According to optB86b-vdW, Au4Al2Sn3BiSb2 [#121] has a D(E) averaged from about 0.4 eV below to about 0.4 eV above EF of 0.409 states/eV per atom. According to optB88-vdW, InGa4P5 [R3m] (-1% uniaxial strain along [0001]) has a computed Eg^dir of 1.063 eV. According to r²SCAN, TiAuAl [#189] has an E_f of -0.5 eV/atom. At the rVV10 level, Hf2ZrS3Se3 [P3m1] (at 2 GPa) shows a lowest optical-branch frequency at the BZ center (negative for an imaginary mode) of 24.41 cm^-1. At the PET-OMat-S (machine-learned potential) level, InAl2NAs2 [#44] (-0.75% biaxial strain in the (100) plane) (remark: without LO-TO splitting) shows a top zone-centre optical mode of 709 cm^-1. According to HSE06, Mg2Cd3SeTe4 [#160] (+1.6% biaxial strain in the (10-10) plane) has a lowest optical-branch frequency at the BZ center (negative for an imaginary mode) of 23.17 cm^-1. At the PBEsol level, WRuCoNi [#47] (+3% biaxial strain in the (001) plane) shows a D(E) averaged from about 0.2 eV below to about 0.2 eV above EF of 0.834 states/eV per atom, a mean Fermi speed of 2.579 10⁵ m/s, a spin polarisation of the electronic states near the Fermi level of -28.02 %, a largest atomic spin magnetic moment of 0.503 μ_B, an elastic strain energy of 31.36 meV atom⁻¹ and an average in-plane stress (tensile positive) of 12.48 GPa. According to r2SCAN+D3(BJ)-ATM, In4Si3GeO14 [#166] has an effective mass of electrons of 0.29 m_e. According to PET-OMAD-S (machine-learned potential), Sc3InYN5 [Imm2] has a mean atomic volume of 12 Å^3/atom. According to PBEsol, Ag2BiGaSe4 [#82] has an E_f of -0.2 eV/atom. At the PBEsol level, Ru2Al3 [I4/mmm] (-1% uniaxial strain along [100]) shows a D(E) averaged from about 0.2 eV below to about 0.2 eV above EF of 0.287 states/eV per atom, an elastic strain energy of 1.179 meV atom⁻¹ and a uniaxial stress σ (positive in tension) of -2.737 GPa. According to HSE12s, HfPtAu2 [#123] (remark: without LO-TO splitting) has a top zone-centre optical mode of 142 cm^-1. At the r²SCAN level, Sr3CaSO3 [#38] (remark: doubtful) shows an effective mass of electrons of 0.49 m_e. At the HSE06 level, SrPdGa3 [#107] shows a computed energy gap of 0.0 eV. According to r²SCAN, MnCo [#221] has a ρ of 8.245 g/cc, an avg. NN distance rNN of 2.460 angstrom, a lattice parameter a of 2.841 angstrom and a mean distance between the cobalt site and the 8 closest atoms of 2.460 angstrom. According to r²SCAN, EuOH [#166] (-4.5% biaxial strain in the (0001) plane) has a computed energy gap of 0.2 eV. At the rSCAN level, Zn4S2SeTe [#82] shows a computed Eg^dir of 1.995 eV. According to PBEsol, K5AuI4 [#12] has an average high-frequency dielectric constant of 3.135 and a polarization-averaged long-wavelength refractive index of 1.770. According to PBEsol, La2AgIn3 [P3m1] (remark: doubtful) has a ρ(300 K) of 45 μΩ-cm. According to r2SCAN+D3(BJ), InSbTe2 [P4/mmm] has a mean atomic volume of 30 Å^3/atom. At the PBEsol level, Mg2HgZn2Se5 [#119] shows a second-order elastic constant C13 of 46.99 GPa, a second-order elastic constant C33 of 71.04 GPa, a second-order elastic constant C44 of 26.01 GPa, a VRH Poisson's ratio of 0.345, a polycrystalline longitudinal sound velocity of 3.941 km/s and a shear sound speed (polycrystalline) of 1.919 km/s. At the PBEsol level, MgRh3B [Amm2] shows an E_f of -0.4 eV/atom. At the LDA level, Kr [#194] (at 1 GPa) (remark: without LO-TO splitting) shows a top zone-centre optical mode of 87 cm^-1. According to HSE06, Zr2TaNbO8F2 [P2] has an E_f of -3.3 eV/atom.